DFT results

compound	symmetry	case	measured	functional	remark	result
Cs2Rb6K6Si4Te3F24	I4mm, tetragonal	-	-	DFT-r2SCAN	-	density 3.24 g/cm³; energy above competing phases 4 meV/atom; cohesive energy 4.26 eV/atom
MgTa36Si17C18	P-6m2, hexagonal	-	-	DFT-r2SCAN	-	volume 13.8 Å³/atom
Th3Bi	P4/nmm, tetragonal	-	-	DFT-r2SCAN	-	shear modulus 28 GPa; Young's modulus 72 GPa
GaTi4Se8I	R3m, rhombohedral	-	-	r2SCAN+rVV10	-	bulk modulus 19 GPa
LuAlO3 (lutetium orthoaluminate)	Pnma, orthorhombic	-	-	DFT-r2SCAN	-	electron self-trapping energy 0.50 eV; depth of the self-trapped electron's level 1.93 eV; depth of the level of an electron self-trapped on Lu 1.93 eV
Cr23C6-type Fe23B6	Fm-3m, cubic	(111) slab	-	DFT-r2SCAN	-	surface energy 2.40 J/m2
ordered CaSnSe0.5S1.5	I4/mmm, tetragonal	-	-	r2SCAN+rVV10	without spin-orbit coupling	calculated band gap 0.00 eV
LuIr2B2	I4/mmm, tetragonal	-	-	DFT-PBEsol	-	magnetic moment 0.00 μB/atom
PdAl	Pnma, orthorhombic	-	-	DFT-r2SCAN	-	volume 14.3 Å³/atom
RhZr2Te6	R-3m, rhombohedral	neutral zirconium vacancy (V_Zr), Zr-rich limit	-	DFT-r2SCAN	-	formation energy 4.80 eV
In31Bi29O	Cm, monoclinic	-	-	r2SCAN+rVV10	-	bulk modulus 34 GPa
V48Ga15BC16	Amm2, orthorhombic	NSP calculation	-	DFT-r2SCAN	-	density 6.47 g/cm³; cohesive energy 5.42 eV/atom; states at Fermi level 0.556 per eV per atom
orthorhombic CuGeO3	Pmma	-	density 5.1 g/cm³ (300 K)	DFT-r2SCAN	-	density 5.03 g/cm³; energy above competing phases 36 meV/atom; cohesive energy 4.62 eV/atom
Zn2TiSnN4	Pmn21, orthorhombic	(010) slab	-	the study of adsorption in HSE06+D4 (starting from r2SCAN+rVV10's structures)	-	adsorption energy of O by HSE06+D4 2.02 eV; adsorption energy of S by HSE06+D4 -0.04 eV; adsorption energy of O less that of S by HSE06+D4 2.06 eV
PdAu2	Immm	-	-	DFT-r2SCAN	-	shear modulus 35 GPa; Young's modulus 99 GPa
Ni2Si3P3	R-3	-	-	DFT-r2SCAN	-	volume 15.2 Å³/atom
Cu5O3	P-3m1, trigonal	-	-	DFT-r2SCAN	-	magnetic moment 0.12 μB/atom
FeIr	Pm-3m, cubic	-	-	DFT-r2SCAN	-	magnetic moment 0.00 μB/atom
AgVB2O6	Cmc21, orthorhombic	-	-	DFT-r2SCAN	-	volume 12.6 Å³/atom
AgAuSe	C2/m, monoclinic	-	-	DFT-r2SCAN	-	density 9.52 g/cm³; energy above competing phases 8 meV/atom; cohesive energy 3.06 eV/atom
Cs2S8O25	P1, triclinic	-	-	r2SCAN+rVV10	with most of the surface rearranged	flatness of the equilibrium shape 1.21
LaFe3Pt2	P6/mmm	(11-20) surface	-	DFT-r2SCAN	-	work function 3.67 eV
Sr3Ca(O2)4	P4/mmm	-	-	DFT-r2SCAN	-	formation energy -2.07 eV/atom
ordered HfPtSn0.5Ge0.5	I-42d, tetragonal	-	-	r2SCAN+rVV10	-	formation energy -1.05 eV/atom
Ag12Cu4TeBr15	I-43m, cubic	(110) slab, slab: large	-	RPBE	relaxed again to a volume 11% larger than its try's	adsorption energy of H by RPBE 0.20 eV; adsorption energy of CO by RPBE -0.53 eV; adsorption energy of H less that of CO by RPBE 0.73 eV
Ba2Sr2MgCdMo2O12	R-3	-	-	r2SCAN+rVV10	-	formation energy -2.77 eV/atom
ZnPd3F8	Cmmm	(111) surface	-	r2SCAN+rVV10	-	surface energy 0.89 J/m2
ScMoO3	R3c, rhombohedral	-	-	r2SCAN+U	-	largest atomic moment 1.71 μB; magnetisation 0.00 T; lead of parallel spins over the best other order -38 meV per magnetic atom
Ba3LaH9	P3m1	-	-	DD-r2SCANH with spin-orbit coupling	-	excess of the least direct gap over the band gap by DD-r2SCANH 0.05 eV
Hf2N2Po	P-4m2, tetragonal	-	-	DFT-r2SCAN	-	density 9.90 g/cm³; cohesive energy 6.37 eV/atom
W4CoIr3	Pmm2, orthorhombic	neutral cobalt vacancy (V_Co)	-	DFT-r2SCAN	-	change of the net moment by a vacancy 0.89 μB
SmPaO4	R-3m, rhombohedral	-	-	DFT-r2SCAN	4f moments left out	magnetic moment 0.00 μB/atom